Simulation summary

PBE0-D3(BJ)//ωB97X-D3(BJ) run on gas-phase ligand exchange Ti(N(CH3)2)3Cp + Al(CH3)3 → Ti(N(CH3)2)2(CH3)Cp + Al(N(CH3)2)(CH3)2 (remark: not checked against measurements) finished: ΔrH(298 K) = -2.6 kJ mol⁻¹
PBE0-D3(BJ)//ωB97X-D3(BJ) run on the gas-phase reaction Ru(cyclo[CHCHCHCHN])(EtCp) + Si(NH2)4 → Ru(cyclo[CHCHCHCHN])(NHSi(NH2)3) + EtCpH, second reactant: a molecular model of an amino group; surface modeled: silicon nitride; EtCpH: 1-ethylcyclopentadiene (remark: not checked against measurements; the new group bends back onto the metal, which a surface may not allow) finished: ΔrH(298 K) = 196.1 kJ mol⁻¹
PBE0-D3(BJ)//ωB97X-D3(BJ) run on homogeneous gas-phase protolytic reaction between Ga(C2H5)(CH3O)2 and CH3OH producing Ga(CH3O)3 and C2H6 finished: ΔrH(298 K) = -51.6 kJ mol⁻¹
r2SCAN-D4//ωB97X-D3(BJ) run on the gas-phase ligand exchange RhH2Cl + SiH4 → RhH3 + SiH3Cl (remark: not checked against measurements) finished: ΔrH(298 K) = -48.7 kJ mol⁻¹
PW6B95-D3(BJ)//ωB97X-D3(BJ) run on the gas-phase ligand exchange Nb(CH3)2F3 + Al(CH3)3 → Nb(CH3)3F2 + Al(CH3)2F (remark: not checked against measurements) finished: ΔrH(298 K) = -25.8 kJ mol⁻¹
CCSD(T)//ωB97X-D3(BJ) run on the gas-phase insertion Ta(CH3)3Cl2 + SiCl2 → Ta(SiCl2CH3)(CH3)2Cl2 (remark: the same calculation in ωB97M-V missed its lab check on transition metals' reaction enthalpies) finished: ΔrH(298 K) = -166.4 kJ mol⁻¹
ωB97M-V//ωB97X-D3(BJ) run on formation of RhH(CH2CHCH2)(GeH3)(CO)2 from Rh(CH2CHCH2)(CO)2 and GeH4 by gas-phase oxidative addition (remark: this method missed its lab check on transition metals' reaction enthalpies; a species has a lower, rearranged form) finished: ΔrH(298 K) = -21.7 kJ mol⁻¹, Gibbs free energy change for the reaction at 100 °C and 1 bar = 32.4 kJ mol⁻¹, Gibbs free energy change for the reaction at 200 °C and 1 bar = 47.3 kJ mol⁻¹, Gibbs free energy change for the reaction at 300 °C and 1 bar = 62.0 kJ mol⁻¹, Gibbs free energy change for the reaction at 400 °C and 1 bar = 76.6 kJ mol⁻¹
ωB97M-V//ωB97X-D3(BJ) run on gas-phase ligand exchange between RhH2F4 and BH3 to form RhH3F3 and BH2F (remark: not checked against measurements; a species has a lower, rearranged form; a species is a high-lying quartet, not what would really form) finished: ΔrH(298 K) = -296.2 kJ mol⁻¹, Gibbs free energy change for the reaction at 100 °C and 1 bar = -303.5 kJ mol⁻¹, Gibbs free energy change for the reaction at 200 °C and 1 bar = -305.1 kJ mol⁻¹, Gibbs free energy change for the reaction at 300 °C and 1 bar = -306.4 kJ mol⁻¹, Gibbs free energy change for the reaction at 400 °C and 1 bar = -307.6 kJ mol⁻¹
PBE0-D3(BJ)//ωB97X-D3(BJ) (ωB97X-V for some structures) run on the gas-phase reaction Ru(cymene) + Si(OH)3(Si(OH)3) → Ru(Si(OH)3)2(cymene), second reactant: a molecular model of an oxygen vacancy, which is an Si-Si bond; surface modeled: silica; cymene: p-cymene (remark: not checked against measurements; the new group bends back onto the metal, which a surface may not allow) finished: ΔrH(298 K) = -291.8 kJ mol⁻¹
PBE0-D3(BJ)//ωB97X-D3(BJ) run on gas-phase reaction between Al(CH3)3 and atomic F yielding Al(CH2)(CH3)2 and HF by abstraction finished: ΔrH(298 K) = -149.7 kJ mol⁻¹
ωB97M(2)//PBE0-D3(BJ) run on the gas-phase reaction CH2CHNCCH2 → CH2CNH + C2H2 (remark: not checked against measurements) finished: ΔrH(298 K) = 139.0 kJ mol⁻¹
CCSD(T)//ωB97X-D3(BJ) run on gas-phase ligand exchange between MoF5 and SiCl4 to form MoClF4 and SiCl3F (remark: not checked against measurements) finished: ΔrH(298 K) = -63.0 kJ mol⁻¹
CCSD(T)//ωB97X-D3(BJ) run on silylation channel of the gas-phase CuI + Si2Cl6 reaction leading to Cu(SiCl3) + SiCl3I (remark: not checked against measurements) finished: ΔrH(298 K) = 22.8 kJ mol⁻¹
CCSD(T)//ωB97X-D3(BJ) run on the gas-phase protolysis Al(CH3)ClI + HI → AlClI2 + CH4 finished: ΔrH(298 K) = -132.2 kJ mol⁻¹
ωB97M-V//ωB97X-D3(BJ) run on gas-phase abstraction SiH(N(CH3)2)3 + H → SiH(N(CH2)(CH3))(N(CH3)2)2 + H2 finished: ΔrH(298 K) = -52.6 kJ mol⁻¹, Gibbs free energy change for the reaction at 100 °C and 1 bar = -63.6 kJ mol⁻¹, Gibbs free energy change for the reaction at 200 °C and 1 bar = -66.9 kJ mol⁻¹, Gibbs free energy change for the reaction at 300 °C and 1 bar = -70.3 kJ mol⁻¹, Gibbs free energy change for the reaction at 400 °C and 1 bar = -73.9 kJ mol⁻¹
r2SCAN-D4//ωB97X-D3(BJ) run on gas-phase ligand exchange between Ti(CH3)Cl3 and Zn(C2H5)2 to form Ti(C2H5)Cl3 and Zn(C2H5)(CH3) (remark: not checked against measurements) finished: ΔrH(298 K) = -16.4 kJ mol⁻¹
ωB97M-V//ωB97X-D3(BJ) run on the gas-phase protolysis Ti(OH)2F2 + H2O → Ti(OH)3F + HF (remark: this method missed its lab check on transition metals' reaction enthalpies) finished: ΔrH(298 K) = 46.0 kJ mol⁻¹, Gibbs free energy change for the reaction at 100 °C and 1 bar = 53.3 kJ mol⁻¹, Gibbs free energy change for the reaction at 200 °C and 1 bar = 54.7 kJ mol⁻¹, Gibbs free energy change for the reaction at 300 °C and 1 bar = 55.8 kJ mol⁻¹, Gibbs free energy change for the reaction at 400 °C and 1 bar = 56.7 kJ mol⁻¹
PW6B95-D3(BJ)//ωB97X-D3(BJ) run on gas-phase ligand exchange between AlH(CH3)Cl and SiH4 to form AlH2Cl and SiH3CH3 (remark: not checked against measurements) finished: ΔrH(298 K) = 9.4 kJ mol⁻¹
PW6B95-D3(BJ)//ωB97X-D3(BJ) run on gas-phase ligand exchange Mo(CH2CHCH2)Cp(CO)2 + AlI3 → MoCpI(CO)2 + Al(CH2CHCH2)I2 (remark: not checked against measurements) finished: ΔrH(298 K) = 120.8 kJ mol⁻¹
PBE0-D3(BJ)//ωB97X-D3(BJ) run on gas-phase protolysis TaH3Cp2 + CH3CH2OH → TaH2(CH3CH2O)Cp2 + H2 (remark: the same calculation in ωB97M-V missed its lab check on transition metals' reaction enthalpies) finished: ΔrH(298 K) = -12.4 kJ mol⁻¹
PBE0-D3(BJ)//ωB97X-D3(BJ) run on gas-phase ligand exchange between SiH2(OCH3)2 and BH3 to form SiH3OCH3 and BH2OCH3 (remark: not checked against measurements) finished: ΔrH(298 K) = -48.0 kJ mol⁻¹
ωB97M-V//ωB97X-D3(BJ) run on gas-phase ligand exchange between SiCl3CH2CH3 and Zn(C2H5)2 to form SiCl2(CH2CH3)2 and Zn(C2H5)Cl (remark: not checked against measurements) finished: ΔrH(298 K) = -86.0 kJ mol⁻¹, Gibbs free energy change for the reaction at 100 °C and 1 bar = -79.6 kJ mol⁻¹, Gibbs free energy change for the reaction at 200 °C and 1 bar = -77.9 kJ mol⁻¹, Gibbs free energy change for the reaction at 300 °C and 1 bar = -76.1 kJ mol⁻¹, Gibbs free energy change for the reaction at 400 °C and 1 bar = -74.4 kJ mol⁻¹
r2SCAN-D4//PBE0-D3(BJ) run on gas-phase reaction CHCCHCCO → CHCCHC + CO (remark: not checked against measurements; a species has a lower, rearranged form) finished: ΔrH(298 K) = 410.2 kJ mol⁻¹
r2SCAN-D4//ωB97X-D3(BJ) run on homogeneous gas-phase protolytic reaction between GeHI3 and HI producing GeI4 and H2 finished: ΔrH(298 K) = -64.8 kJ mol⁻¹